{"compound": "β-Ga2O3 (010) surface without adsorbates", "system": "surface Ga atom (bonded to 3 O, and to Mo of the adsorbate; level with the adsorbate-free surface's top heavy atom) beside intact adsorbed Mo(CO)6, θ = 0.73 nm⁻²", "method": "r2SCAN ΔSCF on r2SCAN+rVV10 geometries", "remark": "its lab check passed, but had no case like this; the surface is metastable, as it has a lower form; its calibration, in a metal, may not carry over", "EB(Ga 2p3/2) (adsorbate-free surface E_vac = 0, calibrated to one experimental line) [eV]": 1123.89}